Simulation summary

PBEsol gives hexagonal Na<sub>3</sub>Sb (+1.5% isotropic strain within the (0001) plane) a strain normal to the (0001) plane of -0.264 %.

PBE predicts that GeMg<sub>2</sub>O<sub>6</sub>Sn (R3, No. 146) (+1% isotropic strain within the (0001) plane) has a strain normal to the (0001) plane of -0.589 %.

PBEsol gives Na2CoNiO4 (P-3m1) (+1.6% biaxial strain in the (0001) plane) a strain normal to the (0001) plane of -1.027 %.

PBEsol predicts that C<sub>2</sub>SiW (P3m1, No. 156) (+0.75% isotropic strain within the (0001) plane) has a strain normal to the (0001) plane of -0.428 %.

PBE gives LiBiO3 (R-3c) (-2% biaxial strain in the (0001) plane) a strain normal to the (0001) plane of 1.823 %.

PBE+D3(BJ) gives ReSSe (P-3m1, No. 164) (-2% isotropic strain within the (0001) plane) a strain normal to the (0001) plane of 2.422 %.

PBE gives LiCuS (P63/mmc) (+2% biaxial strain in the (0001) plane) a strain normal to the (0001) plane of -1.867 %.

rVV10 gives WMo3S8 (P-6m2) (-2.4% biaxial strain in the (0001) plane) a strain normal to the (0001) plane of 1.145 %.

PBE+D3(BJ) gives bismuth telluride (Bi<sub>2</sub>Te<sub>3</sub>) (R-3m, No. 166) (+1% isotropic strain within the (0001) plane) a strain normal to the (0001) plane of -1.060 %.

PBE predicts that V2STe2 (P3m1) (-2.4% biaxial strain in the (0001) plane) has a strain normal to the (0001) plane of 0.607 %.

PBE gives alpha-Ga2O3 (R-3c) (-0.5% biaxial strain in the (0001) plane) a strain normal to the (0001) plane of 0.356 %.

PBE predicts that the Au-Cu compound Au<sub>2</sub>Cu (P-3m1, No. 164) (+1.5% isotropic strain within the (0001) plane) (remark: doubtful) has a strain normal to the (0001) plane of -1.592 %.

PBE gives cadmium zinc tin oxide (CdZnSn<sub>2</sub>O<sub>6</sub>) (R3, No. 146) (-2.4% isotropic strain within the (0001) plane) a strain normal to the (0001) plane of 2.305 %.

PBEsol predicts that Co2Pd2Mn (R3m) (-2.4% biaxial strain in the (0001) plane) has a strain normal to the (0001) plane of 1.743 %.

PBEsol predicts that hafnium nickel antimonide (Hf<sub>6</sub>NiSb<sub>2</sub>) (P-62m, No. 189) (+0.5% isotropic strain within the (0001) plane) has a strain normal to the (0001) plane of -0.461 %.

PBE predicts that magnesium iron oxide (MgFeO<sub>3</sub>) (R-3, No. 148) (+3% isotropic strain within the (0001) plane) has a strain normal to the (0001) plane of -2.266 %.

PBE+D3(BJ) predicts that titanium sulfide (TiS<sub>2</sub>) (P-3m1, No. 164) (-1.5% isotropic strain within the (0001) plane) has a strain normal to the (0001) plane of 0.621 %.

PBEsol gives SrNi2Ag3 (P6/mmm) (+1% biaxial strain in the (0001) plane) a strain normal to the (0001) plane of -0.793 %.

PBEsol predicts that calcite-type NNaO<sub>3</sub> (-2.4% isotropic strain within the (0001) plane) has a strain normal to the (0001) plane of 3.064 %.

r²SCAN gives Ge<sub>5</sub>Si (P-3m1, No. 164) (-1% isotropic strain within the (0001) plane) a strain normal to the (0001) plane of 0.260 %.

PBEsol gives hexagonal Laves phase Fe<sub>2</sub>Ti (-4.5% isotropic strain within the (0001) plane) a strain normal to the (0001) plane of 4.014 %.

PBE predicts that AlGaLaO<sub>6</sub>Y (R3, No. 146) (-1.5% isotropic strain within the (0001) plane) has a strain normal to the (0001) plane of 0.941 %.

PBEsol predicts that C<sub>4</sub>GeSi<sub>3</sub>Sn<sub>2</sub> (R3m, No. 160) (+1% isotropic strain within the (0001) plane) has a strain normal to the (0001) plane of -0.361 %.

PBE predicts that Ti5V2C2N5 (R3m) (-1.5% biaxial strain in the (0001) plane) has a strain normal to the (0001) plane of 1.020 %.